Ruddlesden-Popper HfO$_4$Sr$_2$ (I4/mmm)
functional: PBEsol
mean electronic relative permittivity: 4.141
long-wavelength refractive index (mean over directions): 2.035
birefringence (extraordinary less ordinary index): 0.026

trigonal Al$_5$As$_6$In (P3m1)
functional: PBEsol
remark: doubtful
mean electronic relative permittivity: 10.33
long-wavelength refractive index (mean over directions): 3.214

CdI2 (R-3m)
functional: r2SCAN+rVV10
bulk modulus: 19 GPa
expt.: CdI2 (phase not stated): bulk modulus 17.4 GPa

Ni2GeSi (Pmn21), +1.5% uniaxial strain along [001]
functional: PET-MAD-S 1.6 (machine-learned potential)
energy relative to the unstrained cell: 1.080 meV/atom
uniaxial stress, positive in tension: 1.834 GPa